YbPb (P4/mmm), (110) surface, 5.0 Å film / r²SCAN+SOC (remark: doubtful: it includes the strain energy of another functional's geometry) / surface energy per unit area: 0.62 J m⁻²
Sr2SiO4 (Fddd), (010) slab, 12.7-Å-thick slab / PBEsol / surface energy per unit area: 1.13 J m⁻²
Fe2CoNi4 (R3m), (11-20) slab, 6.2-Å-thick slab / PBEsol / surface energy per unit area: 2.70 J m⁻²
IrPd2Te6 (P-31m), (10-10) slab, 6.2-Å-thick slab / HISS (remark: doubtful: it includes the strain energy of another functional's geometry) / surface energy per unit area: 0.60 J m⁻²